compound & space group & case & theory & result \\
\hline
NiPt2Zn(1 0 0) surface & I4/mmm & 3.9 Å thick layer & HSE06 & computed band-gap energy 0.00 eV \\
SmPtSi & I41md & - & PBEsol & magnetic moment per atom 1.89 μB per atom \\